Simulation summary

HgCl (P2_1/c) by r2SCAN+rVV10 => cohesive energy 1.75 eV/atom [measured: Hg2Cl2 (I4/mmm): cohesive energy = 631.21 kJ/mol (enthalpy of atomisation at 298 K)]
RhPtAg2Cd4 (P4/mmm) by r2SCAN+rVV10 => cohesive energy 3.15 eV/atom, states at Fermi level 0.264 per eV per atom
Zr5Nb9C4 (P4mm) by DFT (r2SCAN) => cohesive energy 6.90 eV/atom, states at Fermi level 0.849 per eV per atom
Se3I2Br2 (P-1) by r2SCAN+rVV10 => cohesive energy 2.00 eV/atom
NaMnF3 (R3) by DFT (r2SCAN) => cohesive energy 4.29 eV/atom